Relaxed structures from a DFT study of these cases:
- C on N's site with added H near the interface of Al2O3 on GaN(0001)
- C on N's site near the interface of Al2O3 on GaN(0001)

They can include metastable forms and reference structures, such as a clean host or a free molecule. Learned potentials proposed many of the starting structures, and made any amorphous part.

A periodic cell (Al52CGa75H4N74O79, net moment 1 μB), relaxed in r2SCAN:
285
Lattice="11.4785 0 0 -0.4415 11.47 0 -0.3313 -0.3754 23.6772" pbc="T T T"
N 7.86 5.498 0.034
N 0.794 10.09 0.033
N 8.739 2.457 0.105
N 2.526 4.005 0.076
N 10.952 4.786 0.116
N 6.964 8.555 0.15
N 6.54 0.173 0.23
N 0.336 1.686 0.182
N 4.75 6.266 0.162
N 1.685 7.065 0.243
N 3.907 9.368 0.186
N 10.045 7.834 0.287
N 9.155 10.889 0.284
Ga 5.16 1.485 0.671
Ga 2.157 2.193 0.695
Ga 7.355 3.739 0.671
Ga 4.314 4.47 0.745
Ga 2.545 10.628 0.742
Ga 8.301 0.733 0.85
Ga 10.475 3.007 0.76
Ga 1.223 5.245 0.791
Ga 9.575 6.005 0.797
Ga 6.556 6.751 0.77
Ga 3.484 7.574 0.811
Ga 0.342 8.358 0.827
Ga 5.671 9.829 0.826
Ga 10.967 11.338 0.796
Ga 8.685 9.083 0.885
N 5.186 1.444 2.662
N 2.111 2.199 2.663
N 10.502 2.968 2.709
N 7.397 3.729 2.671
N 4.312 4.492 2.705
N 1.228 5.265 2.729
N 9.611 6.017 2.744
N 6.532 6.788 2.73
N 3.442 7.565 2.746
N 2.541 10.623 2.707
N 10.955 11.374 2.739
N 8.289 0.692 2.776
N 0.354 8.333 2.76
N 8.726 9.09 2.808
N 5.651 9.856 2.762
Ga 3.431 0.938 3.339
Ga 5.641 3.217 3.329
Ga 2.55 3.976 3.341
Ga 6.508 0.187 3.366
Ga 0.353 1.699 3.356
Ga 8.728 2.485 3.367
Ga 10.94 4.747 3.371
Ga 7.842 5.499 3.359
Ga 4.763 6.275 3.355
Ga 1.676 7.046 3.379
Ga 10.062 7.801 3.389
Ga 6.959 8.568 3.405
Ga 3.871 9.358 3.369
Ga 0.797 10.111 3.401
Ga 9.181 10.884 3.398
N 6.517 0.182 5.316
N 3.423 0.937 5.302
N 0.347 1.691 5.317
N 8.738 2.466 5.324
N 5.643 3.224 5.293
N 2.548 3.976 5.289
N 10.933 4.739 5.31
N 7.849 5.514 5.312
N 4.76 6.291 5.311
N 1.671 7.047 5.315
N 10.068 7.801 5.341
N 6.97 8.586 5.349
N 3.869 9.358 5.321
N 0.786 10.102 5.346
N 9.186 10.877 5.347
Ga 5.186 1.448 5.945
Ga 4.309 4.5 5.917
Ga 6.533 6.792 5.949
Ga 11.393 -0.087 5.991
Ga 8.289 0.678 5.961
Ga 2.103 2.208 5.964
Ga 10.506 2.964 5.979
Ga 7.407 3.735 5.95
Ga 1.226 5.253 5.978
Ga 9.619 6.012 5.964
Ga 3.429 7.568 5.951
Ga 0.355 8.308 5.985
Ga 8.752 9.085 5.974
Ga 5.637 9.868 5.958
Ga 2.546 10.628 5.971
N -0.07 -0.103 7.949
N 8.289 0.656 7.915
N 5.172 1.452 7.896
N 2.092 2.206 7.934
N 10.49 2.921 7.941
N 7.411 3.734 7.903
N 4.32 4.515 7.868
C 1.185 5.279 7.947
N 9.6 6.009 7.918
N 6.547 6.812 7.895
N 3.453 7.602 7.902
N 0.359 8.306 7.943
N 8.776 9.08 7.926
N 5.642 9.885 7.905
N 2.536 10.635 7.924
Ga 8.726 2.434 8.548
Ga 5.64 3.229 8.51
Ga 4.773 6.31 8.491
Ga 6.986 8.615 8.515
Ga 3.878 9.376 8.545
Ga 6.513 0.2 8.558
Ga 3.427 0.93 8.589
Ga 0.339 1.667 8.631
Ga 2.604 3.963 8.574
Ga 10.899 4.714 8.597
Ga 7.84 5.521 8.563
Ga 1.721 7.056 8.602
Ga 10.079 7.77 8.588
Ga 0.797 10.081 8.618
Ga 9.197 10.872 8.578
N 5.629 3.257 10.434
N 4.781 6.326 10.415
N 6.991 8.668 10.448
N 6.484 0.252 10.505
N 3.397 0.93 10.541
N 8.732 2.444 10.487
N 2.607 3.973 10.522
N 7.81 5.532 10.524
N 10.074 7.748 10.544
N 3.858 9.383 10.485
N 9.217 10.885 10.525
N 0.343 1.636 10.629
N 10.854 4.733 10.584
N 1.708 7.045 10.594
N 0.803 10.022 10.58
Ga 1.21 5.223 10.993
Ga 7.392 3.719 11.056
Ga 4.382 4.567 11.081
Ga 6.512 6.873 11.073
Ga 3.494 7.596 11.102
Ga 8.778 9.106 11.092
Ga 5.637 9.925 11.065
Ga 8.277 0.663 11.184
Ga 5.145 1.524 11.174
Ga 2.117 2.211 11.215
Ga 10.466 2.922 11.157
Ga 2.538 10.614 11.212
Ga 9.531 6.016 11.285
Ga 0.34 8.241 11.264
Ga -0.512 11.271 11.3
H 8.306 0.596 12.716
O 1.103 5.03 12.834
O 6.587 7.391 12.837
O 4.79 1.944 12.946
O 7.316 3.371 12.88
O 4.777 4.787 12.921
O 3.891 7.516 12.9
O 9.077 8.967 12.923
O 5.343 10.002 12.881
O 1.831 2.454 13.051
O 10.392 2.994 13.094
O 9.028 6.134 13.142
O -0.246 10.713 13.095
O 2.561 10.843 13.095
O 0.222 7.861 13.173
Al 5.603 3.314 13.749
Al 8.144 7.679 13.666
Al 0.505 3.596 13.793
Al 5.302 8.388 13.812
Al 8.724 2.906 13.893
Al 4.03 6.073 13.925
Al 0.839 6.38 13.934
Al 4.171 10.896 13.939
Al 10.571 9.207 14.073
Al 1.133 11.15 14.308
Al 2.839 2.41 14.533
O 8.647 1.333 14.754
O -0.291 5.238 14.826
O 2.426 6.203 14.762
Al 9.338 5.74 14.919
O 6.967 8.625 14.858
O 5.528 0.478 15.013
O 4.116 3.606 14.997
O 4.254 9.425 14.976
O 5.084 6.861 15.07
O 9.646 7.629 15.106
O 0.413 0.794 15.171
O 3.036 0.755 15.226
O 6.647 2.983 15.231
O 8.975 4.02 15.191
O 0.714 9.638 15.236
O 9.441 10.25 15.219
Al 10.141 0.507 15.367
O 1.355 3.157 15.364
Al 7.019 1.178 15.594
O 7.528 5.945 15.66
Al 7.96 9.645 15.948
Al 6.502 7.322 16.132
Al 7.459 4.225 16.295
Al 4.493 0.847 16.502
Al 2.419 6.498 16.51
Al 0.621 1.978 16.635
Al -0.159 5.066 16.631
O 7.249 11.097 16.561
Al 4.343 3.97 16.727
Al 4.07 9.164 16.665
O 10.321 1.442 16.843
O 2.584 8.223 16.847
O 0.745 6.497 16.906
Al 0.977 9.112 16.892
O 9.73 5.829 16.962
Al 9.621 7.615 17.023
O 7.97 8.276 17.088
O 6.142 1.445 17.21
O 3.81 2.376 17.282
O 5.92 4.53 17.372
O 3.229 5.222 17.415
O 5.328 8.062 17.353
O 10.769 8.908 17.437
O -0.018 3.556 17.51
O 3.973 10.759 17.461
O 8.501 3.824 17.777
Al 9.558 2.463 18.029
Al 7.142 0.374 18.082
O 1.503 1.396 18.116
O 1.556 9.863 18.477
Al 9.058 5.365 18.698
O 8.489 1.194 18.762
Al 3.299 2.327 18.972
O 9.696 7.229 19.005
Al 5.069 7.683 19.067
Al 10.265 9.307 19.12
Al 1.527 -0.015 19.208
Al 5.89 4.643 19.201
O 2.131 3.682 19.346
O 5.902 10.8 19.254
O -0.635 11.024 19.312
Al 0.307 3.473 19.386
Al 2.924 5.325 19.373
O 4.645 6.017 19.424
O 3.743 8.818 19.425
O 8.675 10.127 19.352
Al 4.087 10.659 19.36
O 10.56 2.2 19.505
O 10.704 4.964 19.452
O 1.672 6.648 19.461
O 3.391 0.61 19.599
Al 9.857 0.504 19.68
O 4.805 3.276 19.67
O 7.532 5.215 19.705
Al 1.941 8.452 19.651
Al -0.196 6.671 19.816
O 6.497 8.098 19.938
Al 7.108 9.692 19.867
O 0.113 8.508 20.079
O 1.577 -0.275 21.138
O 6.728 2.085 21.338
O 0.534 3.625 21.309
O 3.041 5.138 21.301
O 3.976 10.627 21.324
O 9.319 0.631 21.413
O 3.401 2.289 21.549
O 5.803 4.773 21.527
O 2.038 8.655 21.471
Al 5.237 2.941 21.553
O 8.958 3.858 21.576
Al 7.6 5.134 21.649
O 10.783 6.322 21.557
O 7.237 9.762 21.637
Al 3.163 0.461 21.677
O 8.019 6.923 21.725
O 4.827 7.646 21.742
O 10.022 9.266 21.736
Al 0.473 9.596 21.764
Al 8.343 2.134 21.894
Al 2.232 3.645 21.866
Al 10.604 4.521 21.912
Al 6.63 8.072 21.889
Al 4.476 5.899 21.978
Al 3.663 9.008 22.01
Al 9.627 7.529 22.139
Al 8.761 10.48 22.143
H -0.016 1.286 22.838
H 6.244 -0.231 22.887
H 1.351 6.718 22.9
N 3.093 0.512 23.649
N 5.261 2.865 23.645

A periodic cell (Al52CGa75H4N74O79, charge +4, net moment 1 μB), relaxed in r2SCAN:
285
Lattice="11.4785 0 0 -0.4415 11.47 0 -0.3313 -0.3754 23.6772" pbc="T T T"
N 7.856 5.495 0.049
N 0.788 10.09 0.041
N 8.731 2.461 0.121
N 2.523 4.001 0.055
N 10.944 4.785 0.119
N 6.535 0.173 0.237
N 0.326 1.688 0.186
N 4.749 6.261 0.173
N 1.681 7.064 0.242
N 6.959 8.554 0.16
N 3.902 9.365 0.182
N 10.036 7.837 0.297
N 9.146 10.897 0.29
Ga 5.148 1.481 0.664
Ga 2.149 2.194 0.677
Ga 7.344 3.741 0.674
Ga 4.301 4.469 0.734
Ga 2.537 10.626 0.731
Ga 10.469 3.011 0.761
Ga 1.221 5.244 0.771
Ga 9.571 6.01 0.794
Ga 6.55 6.754 0.772
Ga 3.477 7.577 0.803
Ga 0.335 8.361 0.82
Ga 5.66 9.831 0.82
Ga 10.959 11.339 0.793
Ga 8.291 0.736 0.854
Ga 8.678 9.092 0.884
N 5.182 1.44 2.667
N 2.108 2.197 2.657
N 10.499 2.973 2.722
N 7.395 3.73 2.684
N 4.31 4.489 2.699
N 1.23 5.264 2.721
N 6.531 6.789 2.736
N 3.441 7.564 2.743
N 2.537 10.62 2.704
N 10.949 11.376 2.744
N 8.285 0.696 2.789
N 9.611 6.019 2.752
N 0.349 8.333 2.76
N 8.722 9.096 2.814
N 5.647 9.858 2.766
Ga 3.429 0.932 3.33
Ga 0.354 1.696 3.35
Ga 5.641 3.212 3.324
Ga 2.552 3.967 3.326
Ga 4.764 6.27 3.346
Ga 6.508 0.185 3.37
Ga 8.73 2.485 3.375
Ga 10.948 4.75 3.361
Ga 7.845 5.499 3.358
Ga 1.676 7.047 3.361
Ga 10.06 7.804 3.383
Ga 6.958 8.568 3.402
Ga 3.869 9.355 3.362
Ga 0.795 10.11 3.392
Ga 9.179 10.886 3.401
N 6.518 0.184 5.332
N 3.418 0.934 5.298
N 0.345 1.695 5.318
N 8.741 2.472 5.347
N 5.642 3.224 5.293
N 2.549 3.974 5.279
N 10.94 4.754 5.321
N 7.849 5.519 5.315
N 4.756 6.289 5.306
N 1.665 7.06 5.304
N 10.059 7.808 5.341
N 3.862 9.357 5.321
N 0.778 10.106 5.344
N 6.964 8.587 5.35
N 9.179 10.884 5.362
Ga 5.175 1.451 5.934
Ga 7.398 3.747 5.943
Ga 4.307 4.501 5.91
Ga 1.248 5.274 5.94
Ga 6.524 6.797 5.945
Ga 3.425 7.567 5.933
Ga 5.627 9.864 5.946
Ga 11.39 -0.081 5.982
Ga 8.286 0.683 5.966
Ga 2.101 2.208 5.956
Ga 10.518 2.977 5.967
Ga 9.613 6.026 5.962
Ga 0.341 8.32 5.971
Ga 8.741 9.088 5.968
Ga 2.537 10.628 5.964
N 5.159 1.45 7.891
N 2.091 2.189 7.928
N 10.527 2.966 7.943
N 7.402 3.752 7.906
N 4.316 4.506 7.861
C 1.201 5.233 7.917
N 9.589 6.026 7.919
N 6.529 6.819 7.894
N 3.415 7.563 7.893
N 0.33 8.318 7.936
N 8.757 9.086 7.932
N 5.619 9.87 7.901
N 2.522 10.622 7.921
N -0.077 -0.095 7.954
N 8.289 0.672 7.969
Ga 6.468 0.185 8.511
Ga 8.741 2.494 8.499
Ga 5.63 3.224 8.507
Ga 4.763 6.292 8.496
Ga 6.968 8.612 8.522
Ga 3.856 9.362 8.542
Ga 3.418 0.915 8.586
Ga 0.347 1.67 8.636
Ga 2.604 3.942 8.566
Ga 10.864 4.765 8.642
Ga 7.824 5.542 8.569
Ga 1.673 7.119 8.61
Ga 10.054 7.783 8.598
Ga 0.787 10.091 8.627
Ga 9.214 10.851 8.552
N 5.619 3.247 10.431
N 4.778 6.316 10.418
N 6.465 0.246 10.517
N 3.393 0.911 10.534
N 8.749 2.484 10.49
N 2.608 3.964 10.514
N 7.808 5.543 10.531
N 10.056 7.754 10.548
N 6.978 8.674 10.452
N 3.848 9.375 10.476
N 0.338 1.631 10.628
N 10.852 4.75 10.592
N 1.694 7.037 10.565
N 0.781 10.017 10.589
N 9.211 10.89 10.582
Ga 8.271 0.685 10.731
Ga 7.365 3.747 11.039
Ga 1.223 5.214 11.005
Ga 4.374 4.562 11.093
Ga 6.501 6.877 11.095
Ga 3.492 7.588 11.098
Ga 8.753 9.084 11.121
Ga 5.616 9.902 11.088
Ga 5.115 1.53 11.177
Ga 2.119 2.203 11.206
Ga 10.504 2.939 11.169
Ga 2.527 10.596 11.216
Ga 9.524 6.029 11.319
Ga 0.321 8.233 11.272
Ga -0.487 11.282 11.348
O 7.31 3.317 12.842
O 1.118 5.036 12.831
O 6.592 7.411 12.849
O 4.793 4.761 12.934
O 3.907 7.535 12.884
O 9.064 8.975 12.941
O 5.349 10.057 12.895
O 4.784 1.898 12.959
O 1.843 2.44 13.026
O 10.408 3.02 13.091
O -0.278 10.741 13.147
O 2.535 10.787 13.081
O 9.029 6.116 13.164
O 0.214 7.836 13.153
H 8.545 0.499 13.74
Al 8.143 7.673 13.705
Al 5.608 3.269 13.762
Al 0.549 3.61 13.807
Al 5.305 8.429 13.83
Al 8.735 3.018 13.854
Al 4.07 6.093 13.904
Al 0.871 6.384 13.947
Al 4.123 10.937 13.968
Al 10.576 9.157 14.107
O 8.729 1.178 14.408
Al 1.161 11.06 14.351
Al 2.887 2.344 14.484
O 2.472 6.175 14.737
O -0.243 5.231 14.847
O 6.964 8.658 14.87
O 5.539 0.478 15.036
O 4.2 3.494 15.01
Al 9.377 5.753 14.959
O 4.256 9.45 14.977
O 5.096 6.882 15.067
O 9.63 7.643 15.106
O 3.106 0.67 15.163
O 6.804 2.908 15.197
O 9.001 4.025 15.201
O 0.686 9.527 15.223
O 9.425 10.257 15.216
O 0.529 0.711 15.307
O 1.425 3.109 15.325
Al 10.291 0.453 15.404
Al 6.948 1.178 15.687
O 7.539 5.957 15.671
Al 7.949 9.67 15.974
Al 6.499 7.337 16.146
Al 7.467 4.243 16.307
Al 4.459 0.829 16.537
Al 2.482 6.524 16.474
O 7.311 11.202 16.538
O 10.243 1.654 16.657
Al 0.67 2.052 16.651
Al 4.299 3.938 16.737
Al -0.095 5.174 16.662
Al 4.092 9.18 16.671
O 0.758 6.698 16.774
O 2.652 8.22 16.841
O 9.761 5.849 16.949
Al 0.947 8.915 16.881
Al 9.58 7.627 17.066
O 7.944 8.306 17.102
O 6.106 1.45 17.262
O 3.761 2.349 17.293
O 5.901 4.49 17.333
O 3.179 5.198 17.392
O 5.34 8.073 17.363
O 10.714 8.925 17.435
O 0.131 3.655 17.495
O 3.983 10.757 17.482
O 8.497 3.857 17.774
Al 9.511 2.475 18.016
Al 7.129 0.382 18.123
O 1.476 1.405 18.131
O 1.521 9.803 18.448
O 8.501 1.194 18.745
Al 9.055 5.376 18.719
Al 3.307 2.316 19.009
O 9.664 7.204 19.003
Al 5.064 7.678 19.074
Al 10.274 9.349 19.117
Al 1.534 -0.045 19.171
Al 5.882 4.634 19.174
O 5.908 10.781 19.259
O -0.638 11.052 19.289
O 10.562 2.219 19.433
Al 0.323 3.483 19.373
O 2.153 3.677 19.398
Al 2.908 5.336 19.379
O 4.635 6.002 19.389
O 1.635 6.642 19.421
O 3.737 8.807 19.45
O 8.675 10.143 19.362
Al 4.091 10.642 19.384
O 10.7 4.965 19.451
O 3.381 0.584 19.591
Al 9.867 0.528 19.693
O 4.826 3.256 19.659
O 7.513 5.209 19.7
Al 1.924 8.445 19.651
Al -0.223 6.676 19.839
O 6.495 8.085 19.947
Al 7.117 9.674 19.875
O 0.083 8.505 20.086
O 1.571 -0.297 21.126
O 0.514 3.61 21.305
O 3.028 5.16 21.303
O 3.974 10.621 21.332
O 9.328 0.649 21.419
O 6.719 2.059 21.353
O 3.405 2.281 21.531
Al 5.235 2.933 21.534
O 5.792 4.762 21.54
O 2.021 8.632 21.475
O 8.943 3.855 21.577
Al 7.586 5.131 21.632
O 10.766 6.318 21.57
O 7.235 9.757 21.646
Al 3.151 0.449 21.66
O 8.009 6.914 21.737
O 4.825 7.634 21.749
Al 2.225 3.643 21.822
O 10.015 9.271 21.756
Al 0.463 9.588 21.761
Al 8.334 2.136 21.903
Al 10.592 4.515 21.902
Al 6.622 8.066 21.886
Al 4.472 5.893 21.983
Al 3.653 8.994 21.992
Al 9.613 7.532 22.143
Al 8.756 10.488 22.141
H -0.033 1.29 22.841
H 6.239 -0.228 22.891
H 1.35 6.724 22.898
N 3.086 0.509 23.646
N 5.257 2.859 23.653

A periodic cell (Al52CGa75H4N74O79, charge +1, net moment 2 μB), relaxed in HSE06:
285
Lattice="11.4785 0 0 -0.4415 11.47 0 -0.3313 -0.3754 23.6772" pbc="T T T"
N 7.859 5.499 0.043
N 0.794 10.091 0.039
N 8.739 2.457 0.114
N 2.527 4.005 0.072
N 10.952 4.786 0.121
N 6.54 0.173 0.238
N 0.335 1.687 0.189
N 4.75 6.268 0.166
N 6.962 8.556 0.155
N 3.905 9.367 0.185
N 1.684 7.066 0.251
N 10.043 7.835 0.289
N 9.156 10.891 0.284
Ga 5.16 1.484 0.668
Ga 2.158 2.193 0.687
Ga 7.355 3.739 0.669
Ga 4.314 4.471 0.736
Ga 2.546 10.628 0.737
Ga 8.301 0.732 0.85
Ga 10.475 3.008 0.759
Ga 1.225 5.244 0.783
Ga 9.574 6.007 0.791
Ga 6.555 6.752 0.767
Ga 3.484 7.576 0.807
Ga 0.34 8.36 0.823
Ga 5.668 9.829 0.824
Ga 10.966 11.339 0.795
Ga 8.684 9.086 0.88
N 5.187 1.444 2.666
N 2.113 2.196 2.662
N 10.503 2.97 2.715
N 7.399 3.73 2.677
N 4.316 4.493 2.703
N 1.231 5.264 2.731
N 9.611 6.02 2.746
N 6.532 6.789 2.733
N 3.444 7.566 2.747
N 2.542 10.622 2.708
N 10.955 11.376 2.741
N 8.29 0.694 2.781
N 0.351 8.336 2.761
N 8.724 9.093 2.808
N 5.649 9.857 2.765
Ga 3.434 0.936 3.332
Ga 0.355 1.699 3.348
Ga 5.643 3.217 3.322
Ga 2.557 3.971 3.32
Ga 4.765 6.275 3.346
Ga 6.509 0.187 3.361
Ga 8.73 2.486 3.363
Ga 10.94 4.75 3.353
Ga 7.842 5.501 3.352
Ga 1.676 7.052 3.358
Ga 10.059 7.805 3.379
Ga 6.958 8.57 3.398
Ga 3.871 9.358 3.363
Ga 0.796 10.114 3.393
Ga 9.181 10.885 3.392
N 6.52 0.182 5.318
N 3.425 0.934 5.302
N 0.349 1.694 5.317
N 8.745 2.471 5.329
N 5.647 3.224 5.294
N 2.558 3.968 5.276
N 10.937 4.746 5.31
N 7.853 5.518 5.314
N 4.759 6.289 5.311
N 1.67 7.054 5.306
N 10.065 7.805 5.34
N 6.969 8.587 5.347
N 3.867 9.354 5.325
N 0.784 10.104 5.346
N 9.187 10.88 5.347
Ga 5.188 1.446 5.938
Ga 7.41 3.738 5.94
Ga 4.315 4.497 5.902
Ga 1.243 5.254 5.892
Ga 9.619 6.02 5.95
Ga 6.532 6.795 5.941
Ga 3.429 7.564 5.933
Ga 5.637 9.868 5.948
Ga 11.391 -0.084 5.984
Ga 8.291 0.68 5.953
Ga 2.107 2.203 5.95
Ga 10.514 2.969 5.964
Ga 0.348 8.315 5.967
Ga 8.748 9.09 5.967
Ga 2.545 10.627 5.963
N -0.076 -0.092 7.948
N 8.296 0.669 7.912
N 5.173 1.451 7.893
N 2.091 2.2 7.93
N 10.527 2.96 7.942
N 7.416 3.743 7.899
N 4.309 4.514 7.863
C 1.197 5.255 7.883
N 9.608 6.024 7.916
N 6.538 6.815 7.893
N 3.418 7.566 7.9
N 0.341 8.309 7.937
N 8.766 9.089 7.923
N 5.631 9.879 7.901
N 2.529 10.627 7.921
Ga 8.727 2.445 8.543
Ga 5.649 3.223 8.505
Ga 4.771 6.302 8.496
Ga 6.979 8.619 8.516
Ga 3.872 9.376 8.542
Ga 6.514 0.199 8.551
Ga 3.434 0.917 8.588
Ga 0.345 1.666 8.644
Ga 2.65 3.902 8.602
Ga 7.825 5.529 8.565
Ga 10.057 7.793 8.596
Ga 0.788 10.1 8.621
Ga 9.192 10.877 8.579
Ga 10.808 4.729 8.666
Ga 1.692 7.156 8.651
N 5.631 3.259 10.424
N 4.782 6.321 10.416
N 6.988 8.671 10.446
N 6.486 0.25 10.496
N 3.397 0.927 10.537
N 8.742 2.457 10.474
N 2.606 3.972 10.526
N 7.813 5.536 10.522
N 10.069 7.752 10.546
N 3.852 9.376 10.478
N 9.218 10.886 10.525
N 0.345 1.636 10.634
N 10.858 4.74 10.597
N 1.7 7.039 10.589
N 0.802 10.016 10.58
Ga 1.218 5.216 11.02
Ga 7.393 3.72 11.057
Ga 4.393 4.562 11.095
Ga 6.515 6.879 11.079
Ga 3.506 7.594 11.106
Ga 8.77 9.112 11.102
Ga 5.633 9.927 11.069
Ga 8.278 0.671 11.17
Ga 5.152 1.522 11.167
Ga 2.121 2.2 11.233
Ga 10.467 2.912 11.179
Ga 2.538 10.612 11.218
Ga 9.52 6.033 11.307
Ga 0.325 8.246 11.286
Ga -0.514 11.265 11.308
H 8.318 0.634 12.708
O 1.095 5.035 12.843
O 6.594 7.402 12.836
O 4.798 1.943 12.927
O 7.313 3.371 12.871
O 4.77 4.78 12.93
O 3.894 7.513 12.895
O 9.084 8.962 12.924
O 5.325 10.002 12.878
O 1.833 2.465 13.056
O 10.387 3.002 13.096
O 9.029 6.139 13.148
O -0.241 10.705 13.095
O 2.555 10.836 13.094
O 0.227 7.849 13.173
Al 8.148 7.683 13.681
Al 5.598 3.299 13.755
Al 0.5 3.6 13.81
Al 5.306 8.394 13.82
Al 8.706 2.906 13.905
Al 4.04 6.079 13.928
Al 0.841 6.378 13.959
Al 4.16 10.899 13.95
Al 10.571 9.207 14.09
Al 1.129 11.136 14.322
Al 2.829 2.399 14.548
O 8.652 1.327 14.749
O -0.287 5.227 14.832
O 2.439 6.197 14.76
Al 9.335 5.744 14.935
O 6.972 8.631 14.857
O 5.529 0.483 15.009
O 4.123 3.577 15.005
O 4.259 9.428 14.981
O 5.094 6.874 15.062
O 9.641 7.632 15.107
O 3.043 0.738 15.216
O 0.418 0.782 15.186
O 6.666 2.978 15.219
O 8.969 4.028 15.189
O 0.702 9.619 15.237
O 9.444 10.255 15.219
Al 10.144 0.51 15.376
O 1.352 3.144 15.366
Al 7.024 1.17 15.592
O 7.527 5.951 15.668
Al 7.967 9.646 15.947
Al 6.506 7.332 16.135
Al 7.458 4.228 16.297
Al 4.503 0.842 16.505
Al 2.429 6.498 16.51
Al 0.621 1.982 16.649
Al -0.154 5.078 16.64
O 7.256 11.098 16.555
Al 4.34 3.955 16.736
Al 4.073 9.164 16.671
O 10.323 1.468 16.836
O 2.592 8.221 16.842
O 0.745 6.527 16.863
Al 0.969 9.078 16.892
O 9.733 5.829 16.957
Al 9.613 7.612 17.038
O 7.966 8.28 17.085
O 6.15 1.439 17.202
O 3.809 2.362 17.289
O 5.917 4.516 17.371
O 3.223 5.213 17.413
O 5.327 8.058 17.356
O 10.758 8.905 17.442
O 0.009 3.572 17.515
O 3.979 10.758 17.465
O 8.504 3.828 17.776
Al 9.548 2.462 18.034
Al 7.143 0.365 18.077
O 1.501 1.401 18.13
O 1.544 9.85 18.472
Al 9.059 5.36 18.704
O 8.492 1.184 18.756
Al 3.295 2.322 18.98
O 9.691 7.212 18.998
Al 5.066 7.685 19.073
Al 10.274 9.321 19.122
Al 1.53 -0.022 19.208
Al 5.886 4.641 19.201
O 5.905 10.797 19.252
O -0.634 11.032 19.315
Al 0.307 3.472 19.387
O 2.134 3.68 19.364
Al 2.924 5.324 19.379
O 4.643 6.016 19.42
O 3.738 8.817 19.427
O 8.682 10.125 19.372
Al 4.088 10.655 19.363
O 10.553 2.206 19.501
O 10.703 4.962 19.454
O 1.663 6.646 19.45
O 3.388 0.602 19.602
Al 9.857 0.509 19.686
O 4.803 3.277 19.673
O 7.53 5.206 19.708
Al 1.934 8.45 19.652
Al -0.205 6.669 19.819
O 6.49 8.105 19.947
Al 7.11 9.694 19.876
O 0.104 8.503 20.083
O 1.579 -0.283 21.138
O 6.729 2.098 21.349
O 0.531 3.627 21.312
O 3.042 5.142 21.303
O 3.973 10.623 21.324
O 9.316 0.635 21.417
O 3.403 2.285 21.549
O 5.801 4.775 21.533
O 2.032 8.65 21.471
Al 5.236 2.945 21.554
O 8.957 3.86 21.588
Al 7.597 5.131 21.649
O 10.774 6.32 21.558
O 7.239 9.76 21.644
Al 3.162 0.456 21.673
O 8.014 6.921 21.73
O 4.825 7.645 21.746
O 10.026 9.265 21.748
Al 0.473 9.595 21.766
Al 8.341 2.138 21.903
Al 2.234 3.645 21.854
Al 10.602 4.521 21.912
Al 6.627 8.071 21.892
Al 4.476 5.899 21.979
Al 3.658 9.006 22.004
Al 9.622 7.529 22.14
Al 8.763 10.479 22.141
H -0.021 1.288 22.848
H 6.246 -0.234 22.897
H 1.35 6.722 22.91
N 3.094 0.512 23.651
N 5.261 2.865 23.654
